With rVV10, we obtain for C6Cl4Te6Ru2 (C2/m) (at 2 GPa) a direction-averaged hole mass m_h (harmonic mean) of 1.159 m0.
With LAK, we obtain for LiFeO3 (R-3, #148) a magnetic moment of 0.00 Bohr magnetons per atom.
With DFT (PBEsol), we obtain for Nb8Fe (Fmmm) (at 4 GPa) a density of states within about 0.2 eV of the Fermi energy of 0.947 states/eV per atom.
Calculations on Sr2PtAuAl12 (I4/mmm, #139) with HSE03 yield a density of states within about 0.4 eV of the Fermi energy of 0.224 states/eV per atom.
Calculations on CoAg3 (Pm-3m, #221) with DFT (PBEsol) (remark: without LO-TO splitting) yield a highest phonon wavenumber at q = 0 (without LO–TO splitting) of 197 cm-1.
Calculations on Li2TiBr6 (P-31m, #162) (at the lattice parameters of Li2HfBr6) with MACE-MPA-0+D3(BJ) (machine-learned potential) yield a B_0 of 13 GPa.
With r2SCAN meta-GGA, we obtain for As2S2Se (R-3m) (remark: doubtful: it includes the strain energy of another functional's geometry) a formation energy from the elements of -0.03 eV per atom.
Calculations on V2Sn3Se10 (P-3m1) (at 2 GPa) with HLE17 yield a magnetic moment of 0.15 Bohr magnetons per atom.
Calculations on Sr2HfTiO6 (I4/m, #87) with HSE06 hybrid DFT yield an effective mass of electrons of 0.70 m0.
Calculations on Fe3Pd5 (P4/mmm, #123) with MS0 yield a density of states within about 0.2 eV of the Fermi energy of 0.579 states/eV per atom, a degree of spin polarisation around E_F of -50.13 % and a largest single-site spin moment (m_max) of 3.221 μB.
With DFT-LDA, we obtain for a two-dimensional (2D) nanosheet of TaS2 a wavenumber of the lowest-lying optical phonon at the Brillouin zone centre (negative if imaginary) of 223.5 cm-1.
With DFT (PBEsol), we obtain for Y3Sb2Bi (P-3m1, #164) a formation energy from the elements of -1.12 eV per atom.
Calculations on C28H14O6 (P2_1/c, #14) (pressure: 8 GPa) with r2SCAN meta-GGA yield a direction-averaged hole mass m_h (harmonic mean) of 1.405 m0.
With rev-vdW-DF2, we obtain for ZrSe3 (P2_1/m, #11) (+1% (001) biaxial strain) an optical absorption threshold at 10 per micron of 1.331 eV, a power reflection coefficient at 589 nm of 35.87 %, an index of refraction n for 589 nm light of 3.672, an Im(ñ) at 589 nm of 1.037, an index of refraction n for 193 nm light of 1.145 and an Im(ñ) at 193 nm of 2.048.
Calculations on CaNiSn (P4/nmm, #129) (+2% uniaxial strain parallel to [001]) with PET-OMat-S (machine-learned potential) yield a cell volume per atom of 22.9 Å³/atom.
With HSE06 hybrid DFT, we obtain for HfS (I4_1md, #109) (remark: doubtful) a computed E_g^dir of 0.460 eV.
With rev-vdW-DF2, we obtain for V2SSe3 (Pmn21) (-1.5% biaxial strain in the (001) plane) a magnetic moment of 0.00 Bohr magnetons per atom.
Calculations on Sc3AlN4 (P2/m) with SevenNet-0 (machine-learned potential) yield a cell volume per atom of 10.8 Å³/atom.
With r²SCAN+D3(BJ), we obtain for AuCl3 (P2_1/c, #14) a computed VBM–CBM gap of 1.40 eV.
With SG4, we obtain for La2InTe (Imma, #74) (remark: doubtful: it includes the strain energy of another functional's geometry) a formation energy from the elements of -0.94 eV per atom.
Calculations on Rb2ZnGeSe4 (P4_2/mcm, #132) with HSE06 hybrid DFT yield an energy relative to the I-42m ordering of 153.3 meV atom⁻¹.
Calculations on zvyagintsevite (Pd3Pb) with r2SCAN meta-GGA (remark: doubtful: two programs disagree under PBEsol) yield an index of refraction n for 193 nm light of 1.187.
With r²SCAN+D3(BJ), we obtain for C7H5Br2NO2 (P-1, #2) a distance from Br to its farthest first-shell neighbor of 1.897 Å.
Calculations on Ti2P2O9 (P2_1/c, #14) (-1.6% uniaxial strain parallel to [010]) with AM05 yield a computed E_g^dir of 3.143 eV.